First-principles data

Within DD-PBE0, interstitial H in amorphous In-Hf-Zn oxide (In:Hf:Zn = 3:1:2) (145-atom sample no. 5) (remark: a learned potential made the glass; the activation energy is too high, to judge by measurements on In-Ga-Zn oxides) is found to have a long-range migration barrier from the lowest-energy site, charge state +1 of 1.29 eV.
hydrogen interstitial (H_i) in amorphous In-Sn oxide with In:Sn = 9:1 (153-atom sample no. 1) was studied in HISS (remark: a learned potential made the glass; the activation energy is too high, to judge by measurements on In-Ga-Zn oxides), where its long-range migration barrier from the lowest-energy site, charge state +1 equals 1.61 eV.
hydrogen interstitial (H_i) in amorphous Ga-Zn oxide with Ga:Zn = 1:1 (162-atom sample no. 5) was studied in r2SCAN (remark: a learned potential made the glass; the activation energy is too high, to judge by measurements), where its long-range migration barrier from the lowest-energy site, charge state +1 equals 1.03 eV.
missing oxygen atom in amorphous In-Ga oxide with an In-to-Ga atomic ratio of 3:1 (180-atom sample no. 5) was studied in HISS (remark: a learned potential made the glass; not checked against measurements; corrected for the glass's own relaxation), where its long-range migration barrier from the lowest-energy site, charge state +2 equals 1.66 eV.